{"compound": "RuAl", "space_group": "Pm-3m", "system": "rhenium atoms randomly occupying aluminum lattice sites, 11.8 defects per 100 lattice sites, i.e. 24% of the Al sublattice", "method": "GGA-PBEsol", "closest Re···Re contact [angstrom]": 2.66, "minimum interatomic distance r_min for Re-Al pairs [angstrom]": 2.86, "minimum interatomic distance r_min for Re-Ru pairs [angstrom]": 2.46, "closest Al···Al contact [angstrom]": 2.87, "minimum interatomic distance r_min for Al-Ru pairs [angstrom]": 2.49, "closest Ru···Ru contact [angstrom]": 2.82}
{"compound": "H_O in a-InWO (In:W = 5:1)", "system": "averaged across sites", "method": "HSE", "remark": "a learned potential made the glass; not checked against measurements; leaves out levels buried in the valence band, so may be too shallow; some of its traps are shallow in r2SCAN, and may ionise in a larger cell", "occupied Kohn–Sham defect level relative to the CBM, q = -1 [eV]": -1.19}
{"compound": "Al", "space_group": "Fm-3m", "system": "interstitial He, under 1 bar of He, if no compound forms", "method": "r²SCAN", "remark": "not checked against measurements", "log₁₀ c_eq (dissolved He atoms per host atom, T = 100 °C)": -58.2, "log₁₀ c_eq (dissolved He atoms per host atom, T = 400 °C)": -34.7, "log₁₀ c_eq (dissolved He atoms per host atom, T = 800 °C)": -23.8}
{"compound": "amorphous indium gallium zinc oxide with an atomic ratio of In:Ga:Zn = 4:1:1", "system": "quenched sample no. 7, free of defects", "method": "HSE06 ΔSCF on r²SCAN geometries", "remark": "such values missed their lab check; a learned potential made the glass", "Δ(ΔBE) vs. crystalline In2O3 (mean O 1s BE minus mean In 3d BE) [eV]": -0.02, "Δ(ΔBE) vs. crystalline β-Ga2O3 (mean O 1s BE minus mean Ga 2p BE) [eV]": -0.56, "Δ(ΔBE) vs. crystalline ZnO (mean O 1s BE minus mean Zn 2p BE) [eV]": -0.42}
{"compound": "TaN", "space_group": "P-6m2", "system": "Li migration by the interstitial mechanism", "method": "optB86b-vdW on r²SCAN geometries", "remark": "not checked against measurements", "migration energy for three-dimensional diffusion [eV]": 5.47, "solution energy at the highest saddle point, relative to bulk Li [eV]": 8.54}
{"compound": "NiSi", "space_group": "Pnma", "system": "defect pair of platinum and off-center nitrogen, each replacing one nickel atom,, MnP structure, 96-atom host supercell", "method": "RPBE on rescaled r²SCAN geometries", "remark": "not checked against measurements; may include binding to the vacancy beside N", "binding energy of the lowest-energy configuration found (positive = attractive) [eV]": 0.309}
{"compound": "interstitial W in amorphous SiO2", "system": "charge state q = 0, arithmetic mean over cells", "method": "r²SCAN", "remark": "a learned potential made the glass", "Bader atomic charge of W at the migration starting point [e]": 1.25, "total magnetization at the starting point of the migration path [μB]": 1.5, "distance from W to its nearest atom at the start of migration [angstrom]": 1.81, "lattice strain energy of the amorphous network before the migration jump [eV]": 11.15}
{"compound": "interstitial Mo in amorphous ZrO2", "system": "charge state +6, E_F at midgap, averaged over the lowest-energy site of each cell", "method": "DD-PBE0 on r²SCAN geometries", "remark": "not checked against measurements; a learned potential made the glass", "solution energy with a gas-phase Mo atom as reference [eV]": -5.49}
{"compound": "α-Si3N4", "system": "Re_Si, Wyckoff position 6c, coordinated by 4 N at an average distance of 1.74 Å", "method": "r²SCAN", "remark": "the spin is unsure", "Re site-projected magnetic moment inside the PAW augmentation sphere, defect charge -4 [μB]": 0.60}
{"compound": "ZB AlN containing 2.08% lithium and 4.17% hafnium (cation basis)", "system": "unstressed, disorder represented by a single Al45Hf2LiN48 quasirandom cell", "method": "r²SCAN+rVV10", "average Bader charge of Al [e]": 2.49, "average Bader charge of Li [e]": 0.87, "average Bader charge of Hf [e]": 2.29, "average Bader charge of N [e]": -2.45}
{"compound": "H-covered Ge(111) with one adatom bound to each topmost Ge", "system": "etch step (*Ge)GeF3 + HCl(g) → *GeH + GeClF3(g) (HCl breaking the last Ge-Ge back bond; once the site has reacted with 2 HF), in-plane cell area of 1.25 nm²", "method": "HSE06-D3(BJ)//r²SCAN+rVV10", "remark": "its k-points omit Γ, so the gap may be too wide", "theoretical band gap of the thin slab before the reaction step, including surface states [eV]": 1.85, "vacuum-aligned HOMO level of the starting slab [eV]": -5.63, "slab LUMO energy vs. vacuum before the reaction step [eV]": -3.78}
{"compound": "bare TiN(100)", "system": "Cl atom (bonded to Si, and to Ti of the surface; one of 2 alike) of intact adsorbed SiCl2, coverage 0.86 per nm²", "method": "PBEsol ΔSCF on r²SCAN+rVV10 geometries", "remark": "its lab check passed, but had no case like this", "Cl 2p3/2 BE (vs. E_F, one-point calibration to experiment) [eV]": 199.87}
{"compound": "HfO2:Mg (6.25 cat%) in the monoclinic P21/c phase with compensating V_O on 3.12% of sites", "system": "in-plane lattice fixed to the polar phase's (111) plane at 0% biaxial strain, most stable orientation of this phase, one Hf30Mg2O62 special quasirandom structure", "method": "r²SCAN", "remark": "not checked against measurements; the monoclinic phase is strongly distorted", "ΔE vs. polar Pca21 film [meV per formula unit]": 18.2}
{"compound": "bare InP(110)", "system": "reaction MeOH → OMe* + H* (dissociative adsorption), 1.47 nm² cell", "method": "transition-state theory on ωB97M-V//r²SCAN+rVV10", "remark": "r2SCAN+rVV10 missed its lab check on barriers", "log10 of the rate constant in s⁻¹ from the adsorbed state at 400 °C": 1.4}
{"compound": "amorphous indium gallium zinc oxide with an atomic ratio of In:Ga:Zn = 1:4:1", "system": "12 In atoms, quenched sample no. 5, free of defects", "method": "r²SCAN", "remark": "not checked against measurements; a learned potential made the glass", "standard deviation of the initial-state In 1s core-level shift across atoms [eV]": 0.36, "most negative deviation of the initial-state indium 1s binding energy from its mean [eV]": -0.55, "largest positive deviation of the initial-state In 1s core-electron binding energy (CEBE) from its mean over the atoms [eV]": 0.52}
{"compound": "bare Si(100), with buckled dimers (p(2×2))", "system": "band of the Hf-N stretch of N bonded to two C and Hf (mixed with the symmetric Hf-C stretch of CH bonded to two C and Hf; the lower in wavenumber of 2 such; one mode per cell) at the reacting site after the step HfCp(NMe2)3 → Hf(C5H5)(NMe2)2* + NMe2*, 1.2 nm² cell", "method": "rev-vdW-DF2", "remark": "not checked against measurements; the product may have lower forms", "per-cell infrared absorption intensity for light polarized normal to the surface [km/mol]": 0.7}
{"compound": "amorphous indium-gallium oxide (1:1 In:Ga)", "system": "Ga atom (bonded to 4 O; 3.95 Å from the defect) at an O vacancy holding one H (charge -1; as H on metal; the missing O was bonded to 3 In and 1 Ga; nearest metals In at 1.6 Å, Ga at 1.7 Å, In at 2.4 Å, In at 2.4 Å and Ga at 3.6 Å)", "method": "r²SCAN", "remark": "such values missed their lab check; a learned potential made the glass; metals trap two of the electrons, and in HSE06 such forms are almost never as stable as charge +1", "⁷¹Ga quadrupole coupling C_Q (eQV_zz/h) [MHz]": 16.3, "η_Q": 0.76}
{"compound": "Br-covered Ru(10-10) at a coverage of 2.2 Br atoms/nm², starting from the clean surface", "system": "reaction HBr(g) → Br(surface) + 1/2 H2(g), cell area 0.92 nm²", "method": "rev-vdW-DF2//r²SCAN+rVV10", "remark": "r2SCAN+rVV10 missed its lab check; its electronic state is in doubt; r2SCAN+rVV10's magnetism here may be an artefact", "cumulative average reaction energy up to this coverage, starting from zero [eV]": -2.07}
{"compound": "zinc blende InAs", "system": "Co_In, -1 charge state with 3 unpaired e⁻", "method": "GGA-PBEsol", "remark": "its small supercell probably lowers the symmetry; the host's gap nearly or wholly closes in this functional", "Co self-force constant along the softest principal axis [eV/Å²]": 9.1, "on-site IFC of Co (intermediate axis) [eV/Å²]": 9.1, "on-site spring constant k_max of cobalt in the direction of greatest stiffness [eV/Å²]": 9.2}
{"compound": "monoclinic ZrO2", "space_group": "P21/c", "system": "S on O's site, charge +3, spin 1/2, on the O site with 3 Zr at a mean 2.09 Å, about C1 symmetry, nucleus: O with 4 Zr at 2.12 to 2.31 Å, 2.89 Å from the atom with the most spin", "method": "PBEsol on HSE06 geometries", "remark": "this charge is never the stable one", "Fermi contact hyperfine coupling a_iso of ¹⁷O [MHz]": -4.01, "anisotropic ¹⁷O hyperfine coupling constant b (A∥ = a + 2b) [MHz]": -4.02, "¹⁷O C_Q [MHz]": -0.72, "N↑ − N↓ in the atom's Voronoi cell [electrons]": 0.028}
{"compound": "cubic Y2O3", "space_group": "Ia-3", "system": "Mn on Y's site, on the Y site with 6 O neighbours at a mean 2.28 Å, net spin 4 μB at charge 0 and 5 μB at charge -1", "method": "HSE", "ΔQ (0/-1) [amu^½ Å]": 3.10, "ΔR_max between charge states 0 and -1 [angstrom]": 0.30}
{"compound": "sublimation 1/2 Ti2(dmae)4(C2H4O2)2(s) → TiC10H24N2O4(g) (C2H4O2 has SMILES [O-]CC[O-])", "system": "molecular solid crystallizing in P-1, primitive cell containing 1 formula unit", "method": "r²SCAN+rVV10//rev-vdW-DF2", "remark": "the same calculation in rev-vdW-DF2 missed its lab check on differences between like compounds", "magnitude of the static lattice energy (vibrations neglected) [kJ mol⁻¹]": 148.1, "molar sublimation enthalpy Δ_subH_m(298 K) [kJ mol⁻¹]": 144.3}
{"compound": "hydroxylated (0001) surface of α-Al2O3 with a bridging OH density of 15.3 nm⁻²", "system": "C atom (in C2H7NSi; bonded to 3 H and N; one of 2 alike) of the adsorbed product of the step O-H* + O-SiH(NMe2)2* → (O)2SiH(NMe2)* + HNMe2 (earlier: SiH(NMe2)3 binds at O-H and loses NMe2 as HNMe2), θ = 0.73 nm⁻²", "method": "PBEsol ΔSCF on r²SCAN+rVV10 geometries", "remark": "not checked against measurements; the product may have lower forms", "ΔBE(C 1s) vs. C bonded to 3 H and N in SiH(NMe2)3(g) [eV]": -1.39}
{"compound": "PtAl2", "space_group": "Fm-3m", "system": "K in solid solution, chemical-potential range limited by precipitation of the pure elements or by vacancies forming spontaneously, without other compounds as competing phases", "method": "optB86b-vdW on r²SCAN geometries", "remark": "the same calculation in r2SCAN missed its lab check; this route is in doubt", "equilibrium activation energy for diffusion by the Al vacancy mechanism, relative to its most stable site (Pt-rich limit) [eV]": 1.23, "Q (V_Al mechanism, equilibrium, Al-rich, from the most stable site) [eV]": 3.23}
{"compound": "a-In-Ga-Zn-O (In:Ga:Zn = 3:1:2) containing an F_i defect", "system": "averaged across sites", "method": "HSE06 (relaxed in HSE06) + transition-state theory with r²SCAN prefactors", "remark": "a learned potential made the glass; not checked against measurements; a lower hop is often missed; one hop doesn't show how mobile it is", "log10(rate/s⁻¹) of the lowest-barrier F hop to a new site, q = -1, T = 100 °C": -1.0, "log10(rate/s⁻¹) of the lowest-barrier F hop to a new site, q = -1, T = 250 °C": 3.0, "log10(rate/s⁻¹) of the lowest-barrier F hop to a new site, q = -1, T = 400 °C": 5.2}
{"compound": "individual Fe adatom at the Ti(0001) B-step with triangular microfacets", "method": "transition-state theory on RPBE with PBEsol's prefactor", "remark": "the same calculation in r2SCAN+rVV10 missed its lab check on barriers; the adatom is metastable, as it's lower once it enters or rearranges the surface; functionals disagree on its spin; the prefactor is assumed, and may be tenfold off", "rate constant k(25 °C) per path for descent of the step by the exchange mechanism [s⁻¹]": 2.8e+08, "rate constant k(100 °C) per path for descent of the step by the exchange mechanism [s⁻¹]": 1.7e+09, "rate constant k(250 °C) per path for descent of the step by the exchange mechanism [s⁻¹]": 1.4e+10, "rate constant k(400 °C) per path for descent of the step by the exchange mechanism [s⁻¹]": 4.6e+10}
{"compound": "hydroxylated monoclinic HfO2(-111), with 2.3 terminal OH, 2.3 bridging OH and 2.3 H2O per nm²", "system": "reaction O-H* + ZnEt2 → O-ZnEt* + C2H6 (first ligand exchange), 1.31 nm² cell", "method": "r²SCAN+rVV10", "remark": "other bonds change too", "zero-point energy correction to the activation energy from the adsorbed state [eV]": -0.14, "ΔZPE of the transition state relative to the separated reactants [eV]": -0.12, "zero-point energy correction to the reaction energy from the separated reactants to the separated products [eV]": -0.02}
{"compound": "adsorbed SiH2CH3 on a CoSi(100) surface terminated by cobalt and silicon and already carrying 2.6 acetylacetonate ligands per square nanometer", "system": "1.56 nm² cell, acac: acetylacetonate", "method": "r²SCAN+rVV10//rev-vdW-DF2", "remark": "the same calculation in rev-vdW-DF2 missed its lab check on clean surfaces; the slab's lower magnetic state isn't used", "energy of formation from CH4(g), SiH4(g) and H2(g) [eV]": 0.11}
{"compound": "InGaZnO4 (space group R3m) with 4% Zr substitution on the Zn sublattice (4.9×10²⁰ cm⁻³)", "system": "Ga/Zn layer-ordered crystal, periodic neutral dopants, pristine r2SCAN cell, no SOC", "method": "LAK on r²SCAN geometries", "remark": "not checked against measurements", "Fermi-surface band velocity as a fraction of the undoped band's, corrected for folding by the dopant superlattice": 1, "retained spectral weight (unfolded band, Fermi surface) [%]": 98, "Zr-derived fraction of the band at the Fermi level E_F [%]": 0.2, "contribution of the replaced host atom to the band at the Fermi surface before doping [%]": 0.3}
{"compound": "the reaction SiI2N(C(CH3)(NCH3))(CH3)* → Me-amd* + SiI2* on Co/Si-terminated CoSi2(110)", "system": "Me-amd: N,N'-dimethylacetamidinate", "method": "harmonic transition-state theory on rev-vdW-DF2", "remark": "this method missed its lab check on barriers", "decadic logarithm of the forward rate coefficient in s⁻¹ at 200 °C": 7.5, "decadic logarithm of the forward rate coefficient in s⁻¹ at 300 °C": 8.4, "decadic logarithm of the forward rate coefficient in s⁻¹ at 400 °C": 9.0}
{"compound": "α-cristobalite SiO2(101) surface with 4.9 single silanol groups/nm²", "system": "reaction O-Ge(OEt)3* + H2O → O-Ge(OH)(OEt)2* + EtOH (co-reactant's ligand exchange; following O-H* + Ge(OEt)4 → O-Ge(OEt)3* + EtOH; the grafted Ge is bonded to one O of the surface), simulation cell of area 1.63 nm²", "method": "RPBE//r²SCAN+rVV10", "remark": "r2SCAN+rVV10 missed its lab check on barriers; a higher saddle may lie on the way", "E_act (adsorbed reactants → TS) [eV]": 1.15, "energy of the transition state with respect to the infinitely separated reactants [eV]": 0.72, "back-reaction barrier from the surface-bound products [eV]": 0.96, "overall ΔE‡ including the desorption step (greatest rise from any state to any that follows it) [eV]": 1.15}
{"compound": "amorphous In-Ga-Zn oxide (In:Ga:Zn = 3:1:1)", "system": "O atom (of a hydroxyl; neighbours Zn at 1.96 Å (which has 4 O), Zn at 2.06 Å (4 O), In at 2.22 Å (6 O); H at 0.984 Å; 0.98 Å from the defect) at interstitial H (charge +1; as a hydroxyl; nearest metals Zn at 2.4 Å, Zn at 2.4 Å, In at 2.7 Å, In at 2.9 Å and Ga at 3.0 Å)", "method": "HSE06 ΔSCF on r²SCAN geometries", "remark": "a learned potential made the glass; without the cell's charged background, about 0.2 eV higher per unit of positive charge", "O 1s core-level binding energy shift relative to the O average in the defect-free film [eV]": 1.53}